Computed values

Compound	Symmetry	Functional	Valence-band separation E_v1 − E_v2 within the VBM spin channel [eV]	Energy offset to the valence-band maximum of the other spin channel [eV]
Ba2CuZnCr2F14	C2/c	r2SCAN+U	0.00	0.96